{"compound": "trigonal indium lead gallium fluoride (InPbGaF6)", "space_group": "#149", "method": "vdW-DF-cx", "remark": "doubtful: it includes the strain energy of another functional's geometry", "heat of formation [eV per atom]": -2.29}
{"compound": "trigonal magnesium copper zinc phosphide (Mg3Cu2Zn2P4)", "space_group": "#164", "method": "DFT-PBEsol", "heat of formation [eV per atom]": -0.40}
{"compound": "tetragonal CrMo2SiN2", "space_group": "#99", "method": "DFT-PBEsol", "heat of formation [eV per atom]": -0.37}
{"compound": "Nb3HfSi2Sn2", "space_group": "P-6m2", "method": "DFT-HSE06", "heat of formation [eV per atom]": -0.34}
{"compound": "rhombohedral calcium titanium fluoride (CaTiF6)", "space_group": "#166", "method": "DFT-HSE06", "heat of formation [eV per atom]": -3.70}
{"compound": "tetragonal calcium copper arsenide (CaCu2As2)", "space_group": "#129", "method": "r2SCAN+rVV10", "remark": "doubtful: it includes the strain energy of another functional's geometry", "heat of formation [eV per atom]": -0.58}
{"compound": "trigonal ordered Ta0.5Nb0.5STe", "space_group": "#156", "method": "r2SCAN-L", "remark": "doubtful: it includes the strain energy of another functional's geometry", "heat of formation [eV per atom]": -0.75}
{"compound": "monoclinic lead mercury zinc selenide (PbHg2ZnSe4)", "space_group": "#6", "method": "DFT-PBEsol", "heat of formation [eV per atom]": -0.32}
{"compound": "monoclinic calcium gallium silicide (Ca3Ga4Si2)", "space_group": "#12", "method": "PET-MAD-S 1.6 (machine-learned potential)", "heat of formation [eV per atom]": -0.57}
{"compound": "cubic Ti-Ni-Cu compound TiNiCu2", "space_group": "#216", "method": "MS1", "heat of formation [eV per atom]": -0.18}
{"compound": "orthorhombic ordered CdSn0.5Ge0.5As2", "space_group": "#39", "method": "vdW-DF-cx", "remark": "doubtful: it includes the strain energy of another functional's geometry", "heat of formation [eV per atom]": -0.02}
{"compound": "tetragonal Ta-Pd-Ni compound Ta3PdNi2", "space_group": "#123", "method": "DFT-HSE06", "heat of formation [eV per atom]": -0.16}
{"compound": "orthorhombic ordered Pt2Si0.5Ge0.5", "space_group": "#31", "method": "LAK", "remark": "doubtful: it includes the strain energy of another functional's geometry", "heat of formation [eV per atom]": -0.48}
{"compound": "tetragonal AgCu2SbSe4", "space_group": "#121", "method": "SG4", "heat of formation [eV per atom]": -0.10}
{"compound": "monoclinic mercury lead tin telluride (HgPb2SnTe4)", "space_group": "#10", "method": "DFT-r2SCAN", "heat of formation [eV per atom]": -0.31}
{"compound": "orthorhombic tungsten carbide (W3C2)", "space_group": "#63", "method": "DFT-PBEsol", "heat of formation [eV per atom]": 0.04}